Calculated properties

Crystal & Symmetry & Case & Functional & Remark & Net magnetic moment [μB/atom] \\
\hline
RhCo$_{2}$Ir$_{2}$Al$_{5}$ & P4/mmm, #123 & - & HSE & - & 0.17 \\
RuNi$_{2}$Pt$_{2}$Pd & P4/mmm, #123 & (001) biaxial strain, ε = -2% & GGA-PBEsol & - & 0.22 \\
CuFePb & P4/nmm, #129 & - & r²SCAN & - & 0.91 \\
RbCaVI$_{2}$Cl$_{4}$ & C2, #5 & moments aligned ferromagnetically & LDA & - & 0.22 \\
CoCuO4 & I41md & at 4 GPa & MS0 & doubtful: the run may have ended in a false, metastable or unconverged electronic or spin state & 0.43 \\
TiRhCoGa & I-4m2 & - & r²SCAN & - & 0.00 \\
Co$_{7}$Sn & Fm$\bar{3}$m, #225 & - & BEEF-vdW & - & 1.29 \\
SmZn$_{5}$ & P6/mmm, #191 & - & PBEsol+SOC & - & 0.96 \\